r²SCAN+rVV10 run on In2CaI4 (C2/m, no. 12) finished: formation energy = -1.06 eV/atom
r²SCAN run on Ni0.75Ag2.25Pt (Pm-3m), random alloy finished: formation energy = 0.08 eV/atom
r²SCAN run on Nb3AlC2 (P63/mmc) finished: formation energy = -0.64 eV/atom
r²SCAN run on Y4C7 (P2_1/c, no. 14) finished: formation energy = -0.45 eV/atom
r²SCAN+U+rVV10 run on Mn3Cl7F (Cm, no. 8) finished: formation energy = -1.50 eV/atom
r²SCAN run on Sc0.5Ca0.5Ge (Cmcm), random alloy finished: formation energy = -0.75 eV/atom
r²SCAN run on ZnTaSbO6 (P4_2/mnm, no. 136), substitutionally disordered alloy finished: formation energy = -2.19 eV/atom
r²SCAN run on GaInZn3O6 (R3m, no. 160) finished: formation energy = -1.79 eV/atom